First-principles data

Calculations on Ta(CH3CH(CH2)CH3)Br4 on Al-terminated Al3Ta(110) with rev-vdW-DF2 yield a minimum Ta-Ta bond length between adsorbate and surface of 3.08 Å, a nearest-neighbour Ta_ads–Al_surf distance of 3.15 Å, a nearest-neighbour Br_ads–Al_surf distance of 2.48 Å, a maximum Ta-Br bond length within the adsorbate of 2.69 Å, an adsorbate Ta–C bond length of 2.33 Å and a longest C–C bond in the adsorbed species of 1.54 Å.